Computed values

We ran r2SCAN+rVV10 on a surface Ni atom (bonded to H, 6 Al and 4 Ni, and to Si of the adsorbate; level with the adsorbate-free surface's top heavy atom) beside intact adsorbed SiH3 on clean NiAl(110) slab (coverage 1.08 per nm²) and found that its bond length d(Ni-H) is 1.59 angstrom, its minimum Ni–Al bond length is 2.50 angstrom, its Ni-Al bond length (max) is 2.56 angstrom, its minimum bond distance r_min(Ni–Ni) is 2.76 angstrom, its largest bond length d(Ni–Ni) is 2.93 angstrom and its surface–adsorbate Ni–Si bond length is 2.36 angstrom. We ran r2SCAN+rVV10 on a surface Ni atom (bonded to H and 4 Si; 0.1 Å above the adsorbate-free surface's top heavy atom) beside intact adsorbed SiH3Cl on bare NiSi(010), in the setting Pnma, whose b is the shortest axis (coverage 0.89 per nm²) (remark: the thin slab distorts; the surface is metastable, as it has a lower form; partly dissociated, with a bond stretched by over 18%; at best metastable, as a reacted form is lower) and found that its bond length d(Ni-H) is 1.80 angstrom, its minimum Ni–Si bond length is 2.23 angstrom and its Ni-Si bond length (max) is 2.38 angstrom.